Computed values

Crystal	Symmetry	Case	Method	Remark	Result
a-HfO2 between two TiN(001) contacts (5.2 extra O/nm²)	-	O atom (bonded to 1 Ti at 1.73 Å and 1 Hf at 2.22 Å with an angle of 134°; 2.1 Å into the amorphous HfO2 from the electrode's outer plane) in a stack	DFT (r2SCAN)	one small model of the interface; the stack has a lower, rebuilt form	ground-state net Bader charge on the oxygen atom -1.10 e; change in the atom's electron count on creating its core hole, for bands within about 1 eV of the Fermi level 0.00
beta-Si3N4	P63/m, #176	Ti substituting for Si (Ti_Si), neutral, 1e20 defects/cm³, 300 K, relaxation-time approximation	HSE06 (partly with r2SCAN force constants) + T-matrix and Boltzmann transport	the same calculation in r2SCAN missed its lab check; this method makes the pure crystal's conductivity far too high	phonon frequency f_50 at 50% of the accumulated κ_ph 3.4 THz; phonon MFP Λ at κ_cum/κ_L = 50% 380 nm
benzaldehyde adsorbed on Si(100)-(2×1), with one OH and one H on each dimer, and every OH on the same side of the row	-	coverage 0.85 per nm², reacted: its O on 1 Si, 1 of its C on 1 Si, inserted into a surface bond, and in the surface 1 Si-Si bond opened	rev-vdW-DF2//r2SCAN+rVV10	not checked against measurements; other products may be lower	reactive adsorption energy relative to the gas-phase molecule (negative = exothermic) -1.59 eV
gas-phase oxidative-addition pathway from RhCl(CO)2 + SiH2Cl2 to RhH(SiHCl2)Cl(CO)2	-	-	ωB97X-D3(BJ)	-	Δ_rS(298 K, 1 bar) -167.1 J/(mol K); ZPE contribution to the enthalpy of reaction 2.9 kJ mol⁻¹
monoclinic Ga2O3	-	Si interstitial (Si_i)	DFT (r2SCAN)	a lower state may be missing	unpaired electron number in the q = +4 state 0.0; unpaired electron number in the q = +3 state 1; unpaired electron number in the q = +2 state 0.0
amorphous SiO2 surface with an OH density of 4.1 nm⁻²	-	reaction O-H* + HfCp(NMe2)3 → O-Hf(C5H5)(NMe2)2* + HNMe2 (HfCp(NMe2)3 = (cyclopentadienyl)tris(dimethylamido)hafnium) at a full inhibitor layer of butylphosphonic acid (bound by BuPO3H2 + OH* → PC4H10O3* + H2O; 3.4 per nm²), 1.45 nm² cell	HSE06-D3(BJ)//r2SCAN+rVV10	not checked against measurements; from a constrained structure, not a true saddle; one patch of a glass that a learned potential made; the slab has a lower form; the true top may be higher	TS energy relative to separated reactants 1.84 eV; activation energy from the adsorbed state 2.70 eV; change in transition-state energy on inhibition, inhibited minus uninhibited, most favourable site on each surface 3.50 eV
intermetallic CuAl(100) slab	C2/m, #12	outer planes as cut: AlCu/Cu/Al/Al at depths of 0.0/1.1/1.2/1.5 Å, axes: 12.1 × 4.1 × 6.9 Å	r2SCAN+rVV10//rev-vdW-DF2	not checked against measurements	surface energy per unit area 2.2 J m-2
the gas-phase dissociative ionization e⁻ + GaH3(OH2) → GaH2(OH2)⁺ + H + 2 e⁻	-	-	r2SCAN-D4//ωB97X-D3(BJ)	not checked against measurements	0 K thermochemical threshold energy 9.31 eV
theta-Al2O3 (100) slab model (space group C2/m, 4 cation layers, no substrate)	-	indexed on a 11.8 × 2.9 × 5.6 Å cell, bare	r2SCAN on r2SCAN+rVV10 geometries	not checked against measurements	surface energy per unit area (mean of both faces) 0.8 J m-2; energy relative to the bulk α (corundum, R-3c) phase 256.3 meV per cation; energy of the crystal that it was cut from relative to the bulk α (corundum, R-3c) phase 54.6 meV per cation; abs. face-to-face vacuum-level offset 0.00 eV
O interstitial in an amorphous In-Ga mixed oxide (In:Ga = 1:2 by moles of metal)	-	charge -2, as an oxide ion, with O bonded to Ga at 1.85 Å, Ga at 1.89 Å, In at 2.22 Å	DFT (r2SCAN)	a learned potential made the glass	highest harmonic vibrational frequency of the defect atoms (host fixed) 677 1/cm; AIM charge q(O) of that atom -1.33 e
an O vacancy near the interface of amorphous Al2O3 on amorphous InGaZnO4	-	6.4 Å into the amorphous InGaZnO4 from interface 1, total charge 0, reaction: the O vacancy + H2 → 2 H on its cations	RPBE + transition-state theory with a kT/h prefactor	one path at one site in one model; an end point may not be fully relaxed; more than one step, with one saddle converged; not checked against measurements	log10(k_f/s⁻¹) with zero-point energy correction at 125 °C -4.9; log10(k_f/s⁻¹) with zero-point energy correction at 400 °C 2.6
C–F bond scission of adsorbed CF to C* and F* on Rh(211)	-	-	RPBE//rev-vdW-DF2	not checked against measurements	Δ_rE for separately adsorbed species -0.45 eV
substitutional defect Br_Se in an unsupported InSe sheet one monolayer thick	-	-	hybrid DFT (HSE06)	depends on the cell's size; a lower bound, as the guest's own compounds aren't counted; not checked against measurements	neutral defect formation energy under In-rich conditions, with μ_Br referenced to solid Br -0.19 eV; neutral defect formation energy under Se-rich conditions, with μ_Br referenced to solid Br 1.11 eV
the reaction AlH3(N(CH3)3)* → AlH2(N(CH3)3)* + H* on Al-terminated θ-CuAl2(001) precovered with 2.2 dmap per nm²	-	1.83 nm² cell, dmap: 1-dimethylamino-2-propoxide	RPBE//rev-vdW-DF2	the saddle has no imaginary mode on a rigid slab; the surface itself rearranges	apparent activation barrier, referenced to the gas-phase reactant 1.18 eV
one added water molecule (whole or as two hydroxyls) in amorphous In-Ga-Zn oxide (In:Ga:Zn = 3:1:1)	-	charge 0, as two hydroxyls, with O bonded to Ga at 1.89 Å, In at 2.23 Å, and O bonded to Ga at 1.97 Å, In at 2.23 Å	DFT (r2SCAN)	a learned potential made the glass	highest harmonic vibrational frequency of the defect atoms (host fixed) 3564 1/cm; average Bader charge of those O atoms -1.29 e
gaseous SiF4	-	name: silicon tetrafluoride	ωB97M-V//ωB97X-D3(BJ)	the ion is at best metastable	adiabatic electron affinity (EA_a) -0.36 eV
tetragonal GeO2	-	N substituting for O (N_O), charge -1	hybrid DFT (HSE06)	-	nearest-neighbor N–Ge distance (3 Ge atoms) 1.82 angstrom; N–Ge stretching force constant for the 3 nearest Ge neighbors 17.1 eV/Å²
Mg at the Cu(111)/Ru(0001) coincidence interface	-	substituting on the most compressed Cu site, one solute atom per 0.72 nm², matched at 13:12 surface cells, rotated by 16.1°, Ru strained by -2.7% and -2.7%	DFT (r2SCAN)	not checked against measurements; an idealized interface, with no sites tried inside the Ru	segregation energy relative to a substitutional site in bulk Cu (negative = favorable segregation) 0.04 eV
[TeCl3(OH)(H2O)] in aqueous solution	-	distorted square pyramidal, singlet	ωB97M-V/SMD//B3LYP-D4 with no outer waters	-	lowest Te–Cl bond order (Wiberg) 0.52; max Wiberg BO for Te–Cl bonds 0.72; Wiberg bond order of the Te–hydroxide bond 0.79; WBI(Te–OH₂) 0.19
amorphous In2O3	-	O atom (bonded to 5 In; to 4 In without the defect; 2.76 Å from the defect) at an O vacancy holding one H (charge +1; as H on metal; the missing O was bonded to 3 In; nearest metals In at 1.9 Å, In at 2.3 Å, In at 2.4 Å, In at 3.4 Å and In at 4.0 Å)	DFT (r2SCAN)	such values missed their lab check; a learned potential made the glass	C_Q (e²qQ/h) of ¹⁷O -1.01 MHz; asymmetry parameter η of the electric field gradient tensor 0.69
free pair of neutral iron and cobalt atoms	-	lowest electronic state found, spin-unrestricted	scalar-relativistic r2SCAN	-	twice the total spin projection (2S_z) at 0.25 Å 3; twice the total spin projection (2S_z) at 0.3 Å 3; twice the total spin projection (2S_z) at 0.35 Å 3; twice the total spin projection (2S_z) at 0.4 Å 3; twice the total spin projection (2S_z) at 0.45 Å 1; twice the total spin projection (2S_z) at 0.5 Å 3
decomposition of surface-bound CHOH to surface-bound CH and OH on silicon-terminated NiSi2(111)	-	-	optB88-vdW//rev-vdW-DF2	not checked against measurements	Δ_rE for separately adsorbed species -1.30 eV
OH-terminated wz-CoO(0001), 5.7 bridge-bonded OH per nm², a model for cobalt's native oxide	-	reaction MoCl5 → MoCl4* + Cl* at a full inhibitor layer of acetic acid (bound by AcOH + OH* → C2H3O2* + H2O; 5.7 per nm²), less one molecule per cell,, 1.40 nm² cell	rev-vdW-DF2//r2SCAN+rVV10	not checked against measurements; from a constrained structure, not a true saddle; its electronic state is in doubt; the top may be a constrained point on the way into the layer; this method nearly closes the oxide's gap	TS energy relative to separated reactants -0.78 eV; change in transition-state energy on inhibition, inhibited minus uninhibited, most favourable site on each surface 2.94 eV
gaseous RhF(CO)2	-	name: dicarbonylfluororhodium	PBE0-D3(BJ)//ωB97X-D3(BJ)	not checked against measurements	IE_v 9.63 eV; adiabatic ionisation energy 9.44 eV; electron affinity (vertical) 1.51 eV; adiabatic electron affinity (EA_a) 1.98 eV; vertical detachment energy of the anion 2.55 eV
OH-terminated m-ZrO2(-111) (4.5 bridging OH nm⁻²)	-	C atom (in C2H5S; bonded to 3 H and C) of the adsorbed product of the step OH* + EtSH → SEt* + H2O, coverage 0.75 per nm²	PBEsol ΔSCF on r2SCAN+rVV10 geometries	its lab check passed, but had no case like this; the product may have lower forms	C 1s BE (vs. E_vac of the adsorbate-free surface, one-point calibration to experiment) 289.20 eV
interstitial O atom in the vicinity of the a-HfO2/a-InGaZn4O7 interface	-	3.1 Å into the amorphous InGaZn4O7 from interface 1, bonded to 1 Ga + 1 In + 2 Zn at charge 0, bonded to 1 Ga + 1 In + 2 Zn at charge -2, Fermi level at the VBM of amorphous InGaZn4O7, against O2 molecules	DFT (r2SCAN)	one site in one model; includes a wider rearrangement of the stack; not checked against measurements	E^f (q = 0) 0.33 eV; E^f (q = -1) 1.33 eV; E^f (q = -2) 2.21 eV
amorphous In-Ga-Zn oxide (In:Ga:Zn = 2:1:1)	-	O atom (bonded to 2 In and 2 Zn; 2.49 Å from the defect) at an O vacancy holding one H (charge -1; as H on metal; the missing O was bonded to 1 In, 1 Ga and 2 Zn; nearest metals In at 1.8 Å, Zn at 2.0 Å, Zn at 2.3 Å, Ga at 2.7 Å and Ga at 3.5 Å)	DFT (r2SCAN)	such values missed their lab check; a learned potential made the glass; it may ionize in a larger cell; metals trap two of the electrons, and in HSE06 such forms are almost never as stable as charge +1	C_Q (e²qQ/h) of ¹⁷O -1.63 MHz; asymmetry parameter η of the electric field gradient tensor 0.73
gaseous GeMe(NH2)2	-	name: diamido(methyl)germanium	ωB97X-D3(BJ)	-	Hirshfeld charge of the germanium atom 0.32 e; Hirshfeld charge of the methyl ligand -0.08 e; Hirshfeld charge per amido ligand -0.12 e; Ge Hirshfeld spin population 0.61; spin population on the CH₃ ligand from Hirshfeld analysis 0.13; spin population per NH2 ligand (Hirshfeld) 0.12
pristine TiN(100) compared to amorphous Si3N4 bearing NH2 (4.3 nm⁻²) and NH (4.3 nm⁻²)	-	initial uptake of RuO4 after the inhibitor pyrrole (100 Pa; a layer with a one-molecule gap in each cell wherever it stays), precursor at 10 Pa	transition-state theory on rev-vdW-DF2//r2SCAN+rVV10 (no better than guessing on published processes)	this method missed its lab check on sticking probabilities; first steps on ideal surfaces, not a film's selectivity; one patch of a glass that a learned potential made; the slab has a lower form; this approach missed its lab check on selectivity; uptake on Si3N4 is rough; uptake on TiN(100) may be too high	lg of the uptake rate on TiN(100) relative to that on Si3N4, at 150 °C 9.5; lg of the uptake rate on TiN(100) relative to that on Si3N4, at 250 °C 9.0
amorphous In-Ga-Zn oxide (In:Ga:Zn = 4:2:3)	-	O atom (bonded to 3 In; 2.82 Å from the defect) at an O vacancy holding two H (charge 0; as two H on metals; the missing O was bonded to 3 In; nearest metals In at 1.9 Å, In at 2.2 Å, In at 2.3 Å, Zn at 2.9 Å and Zn at 3.2 Å)	DFT (r2SCAN)	such values missed their lab check; a learned potential made the glass; the sign means little, as η is near 1	C_Q (e²qQ/h) of ¹⁷O 5.07 MHz; asymmetry parameter η of the electric field gradient tensor 0.92
homogeneous gas reaction in which BCl3 and SiH2I2 swap ligands to yield BCl2I and SiH2ClI	-	-	PBE0-D3(BJ)//ωB97X-D3(BJ)	not checked against measurements	enthalpy of activation at 298 K (singlet pathway, from separated reactants) 108.1 kJ mol⁻¹
O diffusion along the Σ5 (310)[001] symmetric tilt grain boundary in fcc Cu	-	-	DFT (r2SCAN)	this method missed its lab check	activation energy Q for diffusion parallel to [001], incl. any defect formation 0.36 eV; activation energy Q for diffusion parallel to [1-30], incl. any defect formation 0.77 eV; activation energy in the easiest direction minus the bulk value -0.24 eV; difference between grain-boundary and bulk activation energies plus segregation energy (lowest-barrier direction) -1.30 eV